1. underdense amorphous InGaZnO4 of density 5.53 g/cm³, O atom (of a hydroxyl; neighbours In at 2.12 Å (which has 6 O), In at 2.23 Å (5 O), In at 2.58 Å (5 O); H at 0.978 Å; 0.98 Å from the defect) at interstitial H (charge -1; as a hydroxyl; nearest metals Ga at 2.4 Å, In at 2.6 Å, In at 2.7 Å, Ga at 2.7 Å and Ga at 2.9 Å): LAK ΔSCF on r²SCAN geometries (remark: a learned potential made the glass; metals trap two of the electrons, and in HSE06 such forms are almost never as stable as charge +1; without the cell's charged background, about 0.2 eV higher per unit of positive charge) O 1s BE shift vs. mean O BE of the defect-free film 0.75 eV